First-principles data

monoclinic CuPbSiP3 (space group Cm)
functional: PET-OMat-S (machine-learned potential)
wavenumber of the lowest-lying optical phonon at the Brillouin zone centre (negative if imaginary): 48.40 cm^-1

MgLi2SnS4 (space group P-42m)
functional: DFT (PBEsol)
remark: doubtful
electron effective mass m*: 0.28 m₀

monoclinic KBiSTe (space group Cm)
functional: hybrid DFT (HSE06)
density: 5.038 g/cm^3
average nearest-neighbour interatomic distance: 2.873 Å
a-axis length: 15.86 Å
b: 8.787 Å
unit-cell parameter c: 9.410 Å
cell angle beta (conventional cell): 124.9 deg

orthorhombic CoNi7B4 (space group Amm2)
functional: PET-OMat-S (machine-learned potential)
V/N: 9 Å3/atom